Crystal	Symmetry	System	Method	Remark	Result
wurtzite GaN	P63mc	Re on Ga's site, charge +3, spin 1/2, about Cs symmetry, nucleus: Ga with 4 N at 1.91 to 2.09 Å, 3.29 Å from the atom with the most spin	PBEsol on HSE06 geometries	the isotropic part lacks core polarization	gallium-69 contact hyperfine constant 2.80 MHz; Ga-69 dipolar hyperfine constant A<sub>dip</sub> (A∥ = A<sub>iso</sub> + 2A_dip) 0.63 MHz
β-Ga<sub>2</sub>O<sub>3</sub>	-	Zr-vacancy pair (Zr<sub>Ga</sub>–V<sub>Ga</sub>), Ga sites: CN = 4 to O, d<sub>avg</sub> = 1.84 Å, and CN = 4 to O, d<sub>avg</sub> = 1.84 Å, M = 2 μB (q = +2), 1 μB (q = +1)	r²SCAN	the same atoms are lower as another defect; one charge is never the lowest (negative U); the spin is unsure; the pair isn't bound at some charges; this method missed its lab check	(+2/+1) defect level above the top of the valence band 0.33 eV; (+2/+1) defect level below the bottom of the conduction band 2.69 eV
reaction RhCl* → Rh* + Cl* on Si-terminated MnP-type RhSi(011) (axes b < a < c) precovered with 7.6 Cl per nm²	-	lateral cell area: 1.58 nm²	r2SCAN+rVV10//rev-vdW-DF2	the same calculation in rev-vdW-DF2 missed its lab check on clean surfaces' barriers; the surface itself rearranges; the layer rearranges into a higher form than its reference, and a lower one may exist; the barrier may be too high, as the path starts above the reactants' lowest state; no saddle, and the path may rise further	E<sub>a</sub> along the proposed path (from the adsorbed reactant) 2.80 eV
MgO	Fm-3m	N on O's site next to Ti on Mg's site, charge +2, spin 1/2, about C2v symmetry, nucleus: N with 1 Ti at 2.00 Å and 5 Mg at 2.18 to 2.25 Å, part of the defect and with the most spin	PBEsol on HSE06 geometries	-	a<sub>iso</sub>(¹⁴N) 10.4 MHz; nitrogen-14 anisotropic hyperfine parameter (A∥ − a)/2 26.4 MHz; e²Qq/h (¹⁴N) 4.86 MHz; integrated spin magnetization in the atom's Voronoi volume 0.591 electrons
reaction FeF(CO)<sub>3</sub>(g) + e⁻ → Fe(CO)<sub>3</sub>⁺(g) + F(g) + 2e⁻	-	-	CCSD(T)//ωB97X-D3(BJ)	not checked against measurements; some of this molecule's thresholds have a large triples correction; a ground state's spin is unsure	minimum energy thermochemically required for the reaction at 0 K 11.62 eV
aqueous Zr-O scission with F⁻ as the etching species (Zr(OH)<sub>3</sub>-OZr(OH)<sub>3</sub> cluster for ZrO<sub>2</sub>)	-	2 additional explicit waters, etchant concentration 1 mol/L, via initial coordination of the entering group to the metal	r2SCAN-D4/SMD//B3LYP-D4	this method missed its lab check; the metal has fewer neighbors than in many solids, so may react far more easily than its film; the metal may hold too few waters; ωB97M-V's barriers on metals are below measured ones; forms with a further bridge, which can be much lower, were left out	Gibbs free energy barrier at 25 °C (largest rise from the reactants or any preceding minimum) 49.1 kJ/mol; log10 of the Eyring rate constant per bond (s⁻¹) at 25 °C and 1 M etchant 4.2
theta-Al<sub>2</sub>O<sub>3</sub>	-	N-vacancy pair (N<sub>O</sub>–V<sub>Al</sub>), charge +1, spin 1/2, on the Al site with 4 O at a mean 1.77 Å and the O site with 3 Al at a mean 1.83 Å, about C1 symmetry, nucleus: O with 3 Al at 1.76 to 1.89 Å, 2.48 Å from the atom with the most spin	r2SCAN on HSE06 geometries	-	C<sub>Q</sub>(¹⁷O) 2.71 MHz; integrated spin magnetization in the atom's Voronoi volume 0.009 electrons
Co interstitial in a-Hf<sub>2</sub>Si<sub>2</sub>O<sub>5</sub>N<sub>2</sub>	-	charge state +1, E<sub>F</sub> at midgap, averaged over the lowest-energy site of each cell	DD-PBE0 on r2SCAN geometries	not checked against measurements; a learned potential made the glass	solution energy relative to a free Co atom -2.58 eV
amorphous Ga-Zn-O with Ga:Zn = 1:5	-	Zn atom (neighbours O at 1.89 and 1.97 Å; H at 1.58 Å; nearest metal Zn at 3.16 Å; 1.58 Å from the defect) at an O vacancy with one H 2.4 Å away (charge 0; as H on metal; the missing O was bonded to 1 Ga and 3 Zn; the metals nearest to the vacant site are Ga at 1.7 Å, Zn at 2.1 Å, Zn at 2.1 Å, Zn at 2.5 Å and Ga at 3.2 Å)	LAK on r2SCAN geometries	a learned potential made the glass; this form is never the stable one in HSE06	local s spin magnetization inside the PAW sphere -0.004 electrons; atomic p spin population (PAW sphere) 0.010 electrons; d-orbital spin population in the atom's PAW sphere 0.011 electrons
SiH<sub>2</sub>Cl<sub>2</sub>* dissociation to SiH<sub>2</sub>Cl* + Cl* on the (111) face of Si-terminated CoSi<sub>2</sub> carrying 1.3 ⁱPr-amd per nm²	-	1.49 nm² cell, iPr-amd: N,N'-diisopropylacetamidinate	optB88-vdW//rev-vdW-DF2	not checked against measurements	reaction energy E<sub>rxn</sub>, non-interacting separate adsorbates -0.77 eV
P on Ti's site in amorphous Ti47N33O20	-	mean over sites	PBEsol on r2SCAN geometries	not checked against measurements; a learned potential made the glass; sites were chosen for an easy hop of the host's atom	barrier to jump into a neighbouring Ti vacancy 1.05 eV
alpha-quartz SiO<sub>2</sub>	-	C-Cu pair (C<sub>Si</sub>–Cu<sub>i</sub>), C1-symmetric defect with net charge 0	r²SCAN	-	average C–O bond length over 2 bonds to the defect C 1.286 angstrom; net spin magnetic moment 1 Bohr magnetons
Mo	Im-3m	cleavage along a (100) plane decorated with N interstitials, 1 N per 4 primitive in-plane unit cells (planar density 2.52 × 10¹⁴ cm⁻²), electrically neutral cell, fracture plane between layers initially 1.58 Å apart	PBEsol on rescaled r2SCAN geometries	not checked against measurements; may be of another magnetic state	change in rigid work of separation per N atom relative to the pure crystal -1.97 eV; peak cohesive stress in unrelaxed cleavage, approximated by the stress at r2SCAN's peak-stress opening 39.4 GPa; relative change in maximum cleavage stress with respect to the pristine crystal, estimated at the separation where the r²SCAN traction peaks -6.5 %
amorphous In-Zn-O with In:Zn = 5:1	-	O atom (bonded to 3 In and 1 Zn at 2.00 to 2.43 Å), defect-free, melt-quenched sample 4	r2SCAN with semicore states	such values missed their lab check; a learned potential made the glass	oxygen-17 quadrupolar coupling C_Q 5.56 MHz
biaxially strained H-passivated Si(001)-2×1 (ε = −3.0%)	-	neutral N atom on Si's site, lateral cell size 2.22 nm²	r2SCAN+rVV10	includes a rearrangement of the surface; its k-points omit Γ, so the gap may be too wide	calculated E<sub>g</sub>,slab (surface states included), N in the outermost atomic layer 0.06 eV; calculated gap of the thin slab with its surface states (with N in the third atomic layer (between the dimer rows)) 0.86 eV; calculated gap of the thin slab with its surface states (with N in the third atomic layer (under a dimer row)) 1.06 eV
monoclinic ZrO<sub>2</sub>	-	Ge-Nb pair (Ge<sub>Zr</sub>–Nb<sub>Zr</sub>), charge -2, spin 1/2, about C1 symmetry, nucleus: Ge with 3 O at 1.95 to 2.02 Å, part of the defect, 3.09 Å from the atom with the most spin	PBEsol on HSE06 geometries	-	⁷³Ge quadrupolar coupling constant 43.1 MHz; integrated spin magnetization in the atom's Voronoi volume 0.001 electrons
Ruddlesden-Popper phase Sr<sub>4</sub>Hf<sub>3</sub>O<sub>10</sub>	-	+2% biaxially strained (001) film, P21/c structure, axes as in the high-symmetry RP parent cell, a ≤ b	r2SCAN+rVV10	not checked against measurements; the Ruddlesden-Popper cell can't hold tilts that may lower it	lattice parameter a 4.161 angstrom; lattice constant b 4.161 angstrom; unit cell parameter c 28.541 angstrom; cell volume per formula unit 247.07 Å^3; mean bridging-anion bond angle between neighbouring octahedra 160.9 °; greatest deviation of any interaxial angle from 90° 0.2 °
monoclinic HfO2	P21/c	F on O's site next to S on O's site, in its lowest form at each charge	HSE	its two charges lie on unlike sites or axes; not checked against measurements	(+1/-1) charge transition level above the VBM at -1.5% hydrostatic volume change 5.417 eV; (+1/-1) charge transition level above the VBM at +1.5% hydrostatic volume change 5.259 eV; defect level E(+1/-1) − E<sub>v</sub>, (001) biaxial strain of -2% 5.223 eV; defect level E(+1/-1) − E<sub>v</sub>, (001) biaxial strain of +2% 5.412 eV; Fermi level above E<sub>V</sub> at which the stable charge state changes between +1 and -1, at -1% strain under uniaxial stress along [100] 5.395 eV; Fermi level above E<sub>V</sub> at which the stable charge state changes between +1 and -1, at +1% strain under uniaxial stress along [100] 5.251 eV
amorphous In-Ga-Zn oxide (In:Ga:Zn = 1:3:6)	-	O atom (bonded to 1 In and 3 Zn; 3.58 Å from the defect) at an O vacancy holding one H (charge +1; as H on metal; the missing O was bonded to 1 Ga and 3 Zn; nearest metals Ga at 1.7 Å, Zn at 2.0 Å, Zn at 2.1 Å, Zn at 2.6 Å and Zn at 3.4 Å)	LAK on r2SCAN geometries	such values missed their lab check; a learned potential made the glass	oxygen-17 quadrupolar coupling C_Q -2.63 MHz
β-Si<sub>3</sub>N<sub>4</sub>(0001) slab terminated by 6.0 NH<sub>2</sub> and 6.0 NH per square nanometer of surface	-	N atom (in C2H10N3Si; bonded to 2 C and Si) of the adsorbed product of the step N-SiH(NMe2)2* + N2H4 → N-SiH(NMe2)(NHNH2)* + HNMe2 (earlier: SiH(NMe2)3 binds at N-H and loses NMe2 as HNMe2), θ = 0.67 nm⁻²	PBEsol ΔSCF on r2SCAN+rVV10 geometries	its lab check passed, but had no case like this; the product may have lower forms	N 1s core-level binding energy (CLBE, from the surface's pre-adsorption vacuum level, aligned to one measured peak) 402.89 eV; XPS chemical shift of N 1s from the substrate component 2.34 eV
ligand-exchange pathway from HfHCl<sub>3</sub> + BH<sub>3</sub> to HfH<sub>2</sub>Cl<sub>2</sub> + BH<sub>2</sub>Cl in the gas phase	-	-	ωB97X-D3(BJ)	-	d(Hf–H) of the new bond in the first product 1.84 angstrom; Hf-H Mayer BO (bond formed, product 1) 0.97; q_Hf (Hirshfeld, product 1) 0.69 e
Al–N bond cleavage in Al(OH)<sub>2</sub>(H<sub>2</sub>O)-NHAl(OH)<sub>2</sub>(H<sub>2</sub>O) (AlN cluster model) by acetic acid in aqueous solution	-	3 additional explicit waters, etchant concentration 1 mol/L, via initial coordination of the entering group to the metal	ωB97M-V/SMD//B3LYP-D4	this method missed its lab check; rough, as its top isn't a saddle; the metal has fewer neighbors than in many solids, so may react far more easily than its film; the metal may hold too few waters; ωB97M-V's barriers on metals are below measured ones; forms with a further bridge, which can be much lower, were left out	in vacuo electronic energy contribution to the free energy of activation at 25 °C 70.4 kJ/mol; continuum solvation correction ΔΔG_solv to the free-energy barrier at 25 °C -11.8 kJ/mol; ZPE contribution to ΔG‡ at 25 °C -7.5 kJ/mol; thermal enthalpy contribution to the Gibbs free energy of activation at 25 °C 1.5 kJ/mol; activation entropy term −TΔS‡ at 25 °C -4.1 kJ/mol
3C-SiC	F-43m	substitutional Cu on the Si site (Cu<sub>Si</sub>), spin-polarized, total moment 2 μB at charge state +1 and 3 μB at charge state 0	HISS + one-dimensional multiphonon theory with HSE06 coupling	the spin is unsure; such values missed their lab check badly, and real capture can be far faster	σ<sub>p</sub>(T = 300 K) for direct multiphonon capture of a hole at a defect of charge 0 7.1e-15 cm²
aqueous cleavage of the Si-O bond of Si(OH)2-O in the ring Si(OH)2O(SiH2O)3 (a cluster model of SiO2) by OH⁻ with N(CH3)4⁺	-	with 3 extra water molecules treated explicitly, 1 mol L⁻¹ preassembled etchant, via an associative pathway	r2SCAN-D4/SMD//B3LYP-D4	this method missed its lab check; the change with temperature is unreliable	log10(k<sub>Eyring</sub>/s⁻¹) per bond at 80 °C with 1 mol/L pre-associated etchant 5.0
initially bare Cu(100), then modified (added Cl: 7.9 per nm²)	-	recoil ejection of Cl from the surface, kick along the outward normal to the Cl atom, which has 4 Cl-Cu bonds to the surface and is outermost, 1.01 nm² cell at 0 K	PBEsol on r2SCAN geometries	the same calculation in r2SCAN missed its lab check on differences between elements' cohesive energies	unrelaxed binding energy of Cl (cost of removal as a neutral atom, all atoms fixed) 3.51 eV
a free-standing (100) film of 6 cation layers cut from polar orthorhombic (Pca21) HfO2	-	polar axis c, 1×2 cell, bare, doped with 2 Dy for Hf and 1 O vacancy per 51 Å² cell, dopants in the outermost cation layer	one-shot HSE06 on r2SCAN+rVV10 orbitals and geometries	not checked against measurements; the doped film is only metastable; the k-mesh can miss a band edge; 4f levels left out	ionization energy of the surface near the dopants 7.39 eV; ionisation energy of the far face 8.44 eV; electron affinity (E<sub>vac</sub> − E<sub>C</sub>), near-dopant face 2.63 eV; electron affinity χ on the far side of the film 3.68 eV; calculated band gap (counting any surface states) 4.76 eV
amorphous Si4O5N2	-	reaction Si-N + HBr → Si-Br + H-N of one molecule with one Si-N bond, at one 1.75 Å bond picked for a low transition state, with the attacked Si bonded to 2 O and 2 N, and the leaving N to 3 Si at angles of 115° and 129° to the bond	rev-vdW-DF2 on r2SCAN+rVV10 geometries	not checked against measurements; a learned potential made the glass	insertion energy of the intact molecule from the gas phase to a site beside the bond in the empty glass -0.39 eV
isolated In atom adsorbed at the B-type ledge of Rh(111) (triangular microfacet geometry)	-	-	r2SCAN+rVV10	this method missed its lab check on barriers; the slab's magnetism may be an artefact	upper-terrace diffusion barrier (hopping) 0.085 eV; hopping activation energy along the base of the step 0.339 eV; hopping barrier for interlayer transport down the step, measured from the upper-edge site 0.379 eV; ES barrier for descent by hopping, E<sub>saddle</sub>(step) − E<sub>saddle</sub>(terrace) 0.369 eV; E<sub>ex</sub> for descent of the step (from the upper edge) 0.611 eV; Ehrlich–Schwoebel barrier for exchange (step-descent saddle energy minus terrace saddle energy) 0.602 eV
an extra Sc atom in fluorosilicate glass (SiOF) with 7% F	-	charge 0, mean over cells' lowest sites	DD-PBE0 on r2SCAN geometries	not checked against measurements; the glass is a bond-switching model	solution energy relative to a free Sc atom -2.33 eV
bixbyite In2O3	Ia-3	Si on In's site next to Zn on In's site, charge +1, spin 1/2, on the In site with 6 O at a mean 2.19 Å and the In site with 6 O at a mean 2.19 Å, about C1 symmetry, nucleus: Si with 4 O at 1.65 to 1.68 Å, part of the defect, 2.63 Å from the atom with the most spin	PBEsol on HSE06 geometries	a lower, rearranged state exists; the isotropic part lacks core polarization	isotropic ²⁹Si hyperfine parameter A<sub>iso</sub> 14.8 MHz; ²⁹Si dipolar hyperfine coupling T (A∥ = a<sub>iso</sub> + 2T) -0.61 MHz
single-layer MoS<sub>2</sub> with an amorphous SiO<sub>2</sub> overlayer	-	O atom (bonded to 1 H at 1.38 Å and 1 Si at 1.55 Å with an angle of 134°; 0.0 Å from the defect's centre; 1.5 Å into the amorphous SiO2 from the interface) at an O dangling bond (backed by one Si) (charge -1; 1.5 Å into the amorphous SiO2 from the interface) in a stack	HSE06 ΔSCF on HSE06+D3(BJ) geometries	atoms' shifts narrowly missed their lab check; one small model of the interface	O 1s core-level shift relative to the same atom in the defect-free structure -4.74 eV
diamond cubic Si	Fd-3m	Rh on Si's site, charge +1	r2SCAN + T-matrix	not checked against measurements	lowest resonant phonon-scattering frequency, sharp or broad, from the scattering phase shifts 2.7 THz